DFT results

bimolecular gas-phase exchange MoF₆ + BH₃ → MoHF₅ + BH₂F by transition-state theory with Eckart tunneling on PBE0-D3(BJ)//ωB97X-D3(BJ) (remark: not checked against measurements) -> log10 of the high-pressure-limit rate constant (cm³ molecule⁻¹ s⁻¹) at 100 °C -15.6, log10 of the high-pressure-limit rate constant (cm³ molecule⁻¹ s⁻¹) at 200 °C -14.9, log10 of the high-pressure-limit rate constant (cm³ molecule⁻¹ s⁻¹) at 300 °C -14.4, log10 of the high-pressure-limit rate constant (cm³ molecule⁻¹ s⁻¹) at 400 °C -14.0
glassy phosphosilicate network of composition Si₃₂P₄O₇₄ with 0.125 P atoms per Si, one triplet O2 molecule, static geometry at the minimum-energy site of one simulation cell, centre 3.09 Å from the closest atom of the guest-free glass, closest contact O···O = 3.09 Å by r2SCAN+rVV10 (remark: the glass is a bond-switching model; the search can miss sites where the gas takes an electron or reacts) -> net AIM charge on the molecule -0.02 e, guest-to-free-molecule spin moment ratio 0.99, molecular bond length 1.225 Å, largest single-atom displacement of the glass network 0.03 Å, glass strain energy 0.00 eV